Simulation summary

gas-phase ligand exchange Ti(N(CH3)2)3Cp + AlH3 → TiH(N(CH3)2)2Cp + AlH2(N(CH3)2) by ωB97X-D3(BJ) -> ΔS_rxn at 298 K and 1 bar 17.0 J/(mol K), change in zero-point energy on reaction 6.8 kJ mol⁻¹
GaP(110) surface without adsorbates, reaction Be (adatom) + Ga (top layer) → Be (top layer) + Ga (adatom) (an adatom's exchange into the top layer), A = 1.25 nm² per surface cell by rev-vdW-DF2//r2SCAN+rVV10 (remark: not checked against measurements) -> reaction barrier starting from an intermediate, E_act 0.67 eV, reverse activation energy from an intermediate 1.72 eV
F_i in amorphous InGaZnO4 with a low mass density of 4.75 g/cm³, site occupied as fluoride at defect charge -1, F bound 1.95 Å from Zn and 2.25 Å from In, electron chemical potential at the CBM, ½F2 reference state by r²SCAN (remark: a learned potential made the glass; not checked against measurements; one site in one model) -> E_f (q = -1) -3.05 eV
reaction Mo(C6H6)* → Mo(cyclo[CCHCHCHCHCH])* + H* on Si-terminated Mo3Si(110) by rev-vdW-DF2 (remark: this method missed its lab check) -> intrinsic activation energy of the surface step, from the adsorbed reactant 1.67 eV
Ir(111) with its terrace covered by 3.9 F per nm², etch step *IrF4 + *F → IrF5(g) (the Ir is an adatom, and takes F from the terrace), surface area of 1.02 nm² per cell by r2SCAN+rVV10 -> ΔZPE of the barrier -0.03 eV
tetragonal BaTiO3, Ta on the Ba site by r2SCAN with HSE06 band edges + a polaron self-interaction correction (remark: the perfect host is probably unstable at 0 K; spin-orbit coupling matters here, and is left out; less sure for a partly filled d or f shell; the host's gap is unsure) -> (+3/+2) charge transition level above the VBM 3.18 eV, (+3/+2) charge transition level below the CBM 0.12 eV
methylated amorphous SiO2 with 2.8 × 10¹⁴ Si-CH3/cm² and 1.4 × 10¹⁴ OH/cm² (SiOCH model), reaction [C2H3O2]* + Ru(EtCp)(NC4H4) → EtCp* + [C2H3O2]Ru(NC4H4) (Ru(EtCp)(NC4H4) = (ethylcyclopentadienyl)(pyrrolyl)ruthenium) at a full inhibitor layer of acetic acid (bound by AcOH + OH* → C2H3O2* + H2O; 0.7 per nm²), A = 1.45 nm² per cell by r2SCAN+rVV10 (remark: not checked against measurements; a higher saddle may lie on the way; from a constrained structure, not a true saddle; one patch of a glass that a learned potential made; the constraint may raise the top; the slab may have a lower form) -> apparent barrier (transition state vs. separated reactants) 3.14 eV, activation barrier from the adsorbed state 3.80 eV
the reaction SiClI3* → SiI3* + Cl* on Si-terminated TaSi2(10-12) by RPBE//rev-vdW-DF2 (remark: the path may rise further; only an estimate, as no saddle converged; further bonds break past the saddle) -> transition-state energy referenced to the vapour-phase reactant 0.73 eV